First-principles data

| Compound | Symmetry | System | Method | Remark | Result |
|---|---|---|---|---|---|
| otherwise H-covered 4H-SiC(000-1) with bilayer steps | - | reaction H(g) + CH3* → CH4(g) (abstraction by a radical) at a surface Si atom at a step's edge, a neighbouring Si bears H, 2.62 nm² cell | HSE06-D3(BJ)//r2SCAN+rVV10 | r2SCAN+rVV10 missed its lab check on barriers | activation barrier (from the adsorbed state) 0.89 eV; transition-state energy (relative to the separated reactants) 0.85 eV; reverse barrier (from the adsorbed products) 2.00 eV; overall barrier (largest rise from any state to a later one, desorption included) 0.89 eV |
| TiCl4* + H* → TiCl3* + HCl* at the Al-terminated (110) facet of Al3Ti with 17.1 H per nm² already preadsorbed | - | 1.4 nm² cell | optB88-vdW//rev-vdW-DF2 | the same calculation in rev-vdW-DF2 missed its lab check on clean surfaces' barriers; the barrier may be far too high, as the path may not begin at the reactant's lowest pose; the surface itself rearranges; the layer rearranges into a higher form than its reference, and a lower one may exist; the search may have missed a lower arrangement of the layer; it binds differently on the clean surface | energy of the transition state less that on the clean surface, both relative to the gas 1.55 eV |
| monoclinic ZrO2 | - | magnesium substitutional on zirconium paired with a nitrogen substitutional on oxygen, charge +3, at a 3-fold site of O, C1 symmetry, local vibrational mode: the highest of 3 | r²SCAN | its lab check passed, but had no case like this | harmonic wavenumber 1285 cm-1; harmonic wavenumber (¹⁵N in place of ¹⁴N at the defect's N) 1261 cm-1; harmonic wavenumber (¹⁸O in place of ¹⁶O at an O 1.26 Å from the defect's N) 1263 cm-1 |
| a-InGaZnO4 terminated by OH at an areal density of 6.9 nm⁻² | - | those unreacted O-H bonds that were held in place (4 per cell) around the step O-H* + TiCl4 → O-TiCl3* + HCl, 1.2 nm² cell | finite-field PBEsol | not checked against measurements; one small patch, and a learned potential made the glass; the product may have lower forms; each bond is taken as a local mode | summed infrared intensity of their stretches (after the step, field normal to the surface) 57 km/mol |
| amorphous In-Ga-Zn oxide (In:Ga:Zn = 10:1:1) | - | O atom (bonded to 3 In and 1 Zn; 2.80 Å from the defect) at interstitial H (charge -1; as H on metal; nearest metals Ga at 1.6 Å, In at 2.9 Å, In at 3.1 Å, Zn at 3.2 Å and In at 3.3 Å) | HSE06 on r2SCAN geometries | such values missed their lab check; a learned potential made the glass; the structure isn't a minimum in HSE06; usually not the lowest form at this charge | quadrupole coupling C_Q of ¹⁷O 2.88 MHz |
| amorphous In-Ga-Zn oxide (In:Ga:Zn = 2:3:1) | - | O atom (of a hydroxyl; neighbours Ga at 1.84 Å (which has 4 O), In at 2.13 Å (6 O); H at 1.029 Å; 1.03 Å from the defect) at interstitial H (charge -1; as a hydroxyl; nearest metals Ga at 2.1 Å, Ga at 2.3 Å, In at 2.4 Å, Zn at 2.7 Å and Zn at 3.2 Å) | r²SCAN | not checked against measurements; a learned potential made the glass; the structure isn't a minimum in HSE06; metals trap two of the electrons, and in HSE06 such forms are almost never as stable as charge +1; without the cell's charged background, about 0.2 eV higher per unit of positive charge; with the core hole its sign may differ | initial-state O 1s binding-energy shift (relative to its element's mean in the defect-free film) 0.26 eV; initial-state O 1s binding-energy shift (relative to the same atom without the defect) 0.29 eV |
| Sc/Mo co-doped tetragonal HfO2 (P42/nmc) with 12.5% Sc and 6.25% Mo on the cation sites | - | stress-free, one quasi-random Hf26Sc4Mo2O64 cell | LDA | the same calculation in r2SCAN+rVV10 missed its lab check; the tetragonal cell is distorted, and is tetragonal only on average | mean static permittivity (at fixed strain) 31.6; lowest principal static permittivity (at fixed strain) 22.9; middle principal static permittivity (at fixed strain) 32.0; highest principal static permittivity (at fixed strain) 39.8 |
| the gas-phase oxidative addition RhCl3 + H2S → RhH(SH)Cl3 | - | - | PBE0-D3(BJ)//ωB97X-D3(BJ) | the same calculation in ωB97M-V missed its lab check on transition metals' reaction enthalpies; a ground state's spin is unsure; a species has a lower, rearranged form | reaction enthalpy at 298 K -20.8 kJ/mol |
| ClF3 adsorbed on fluorinated rutile SnO2(110), with 4.7 terminal F and 4.7 bridging F per nm² | - | coverage 0.78 per nm², intact | r2SCAN+rVV10 | - | net Bader charge on the adsorbate 0.02 e; vacuum level shift on adsorption -0.74 eV |
| cubic CaF2 | Fm-3m, #225 | lanthanum substitutional on calcium paired with an oxygen substitutional on fluorine, charge 0, atom: Ca with 1 O at 2.31 Å and 7 F at 2.36 to 2.42 Å, 2.3 Å from the defect | HSE06 ΔSCF on r2SCAN geometries | such values missed their lab check, which had only other elements | core-level Ca 2p binding-energy shift (relative to the perfect crystal) -0.60 eV |
| HfZrO4 | Pc, #7 | lanthanum substitutional on hafnium paired with a lanthanum substitutional on zirconium, polar orthorhombic phase, Hf and Zr in alternate (001) planes, charge 0, atom: O with 1 Hf at 2.06 Å, 1 Zr at 2.06 Å and 2 La at 2.42 to 2.43 Å, 2.4 Å from the defect | r²SCAN | - | Bader charge of O (ground state) -1.31 e; change in the Bader charge of O (from the perfect crystal) 0.03 e |
| ferroelectric orthorhombic HfO2 | - | lanthanum substitutional on hafnium, net spin 1 μB at charge 0 and 0 μB at charge -1 | r²SCAN | the same atoms are lower as another defect; such values missed their lab check | effective phonon energy (charge 0, along the 0/-1 configuration coordinate) 22 meV; relaxation energy (charge -1, from the geometry of charge 0) 1.13 eV; Huang Rhys factor (charge -1, from the geometry of charge 0) 32; effective phonon energy (charge -1, along the 0/-1 configuration coordinate) 30 meV; emission width at 0 K (electron capture at charge 0) 0.57 eV |